r²SCAN gives MgNb3Se6 (P6322) an optical dielectric constant (real part, 633 nm) of 15 and an imaginary part of the dielectric function at 633 nm of 7.8.
r²SCAN+rVV10 predicts that Y5AgTe4 (I4/m) has an optical dielectric constant (real part, 633 nm) of -0.50 and an imaginary part of the dielectric function at 633 nm of 8.4.
r²SCAN predicts that Rh3Al5 (Cmmm) has an optical dielectric constant (real part, 633 nm) of 4.7 and an imaginary part of the dielectric function at 633 nm of 14.
r²SCAN predicts that Ir$_{4}$MgCa$_{2}$Ge$_{3}$ (P$\bar{4}$m2) has an optical dielectric constant (real part, 633 nm) of 2.1 and an imaginary part of the dielectric function at 633 nm of 18.
r²SCAN gives Ca3Ir7B2 (R-3m) an optical dielectric constant (real part, 633 nm) of -15 and an imaginary part of the dielectric function at 633 nm of 26.
r²SCAN+rVV10 predicts that BiSnBa (Cmcm) has an optical dielectric constant (real part, 633 nm) of -0.60 and an imaginary part of the dielectric function at 633 nm of 17.
r²SCAN predicts that RuRhSn4 (I4/mcm) has an optical dielectric constant (real part, 633 nm) of 2.0 and an imaginary part of the dielectric function at 633 nm of 13.
r²SCAN predicts that La$_{4}$Ge$_{2}$N (Cmce) has an optical dielectric constant (real part, 633 nm) of 7.8 and an imaginary part of the dielectric function at 633 nm of 12.
r²SCAN gives ordered VW$_{0.5}$Mo$_{0.5}$ (P4/mmm) an optical dielectric constant (real part, 633 nm) of -0.05 and an imaginary part of the dielectric function at 633 nm of 27.
r²SCAN gives Sc4AuAlC2 (P-6m2) an optical dielectric constant (real part, 633 nm) of 7.6 and an imaginary part of the dielectric function at 633 nm of 18.
r²SCAN+rVV10 gives TaBS (P$\bar{3}$m1) an optical dielectric constant (real part, 633 nm) of 8.6 and an imaginary part of the dielectric function at 633 nm of 8.8.
r²SCAN predicts that Pd$_{4}$MgP$_{2}$ (Cmmm) has an optical dielectric constant (real part, 633 nm) of -5.3 and an imaginary part of the dielectric function at 633 nm of 14.
r²SCAN gives CuRhNiSc (Pmmm) an optical dielectric constant (real part, 633 nm) of 9.6 and an imaginary part of the dielectric function at 633 nm of 31.
r²SCAN gives GaZnSc$_{4}$O (Cmcm) an optical dielectric constant (real part, 633 nm) of -0.52 and an imaginary part of the dielectric function at 633 nm of 19.
r²SCAN gives FeIr8 (I4/mmm) an optical dielectric constant (real part, 633 nm) of -22 and an imaginary part of the dielectric function at 633 nm of 40.
r²SCAN gives Al$_{3}$Pt$_{4}$Sr$_{2}$ (Cmce) an optical dielectric constant (real part, 633 nm) of -6.0 and an imaginary part of the dielectric function at 633 nm of 13.